Calculated properties

| compound | case | method | remark | mean length of the stretching bonds [Å] |
|---|---|---|---|---|
| Q³ α-cristobalite SiO2(101) surface (4.9 SiOH nm⁻²) | band of the Si-O stretch of OH bonded to Si (mixed with the bend of OH bonded to Si; motion of the slab's own bonds; 7 modes per cell) at the reacting site after the step O-MoOCl3* + NH3 → O-MoOCl2(NH2)* + HCl (earlier: MoOCl4 binds at O-H and loses Cl as HCl), computational cell 1.6 nm² in area | DFT (PBEsol) | the product may have lower forms | 1.640 |
| a-InGaZnO4 surface at a coverage of 6.9 OH/nm² | band of the Zr-Cl stretch of Cl bonded to Zr (one mode per cell) at the reacting site after the step O-ZrCl3* + H2O → O-ZrCl2(OH)* + HCl (earlier: ZrCl4 binds at O-H and loses Cl as HCl), computational cell 1.2 nm² in area | DFT (PBEsol) | one small patch, and a learned potential made the glass; other bonds also changed, which the equation doesn't show; the product may have lower forms | 2.351 |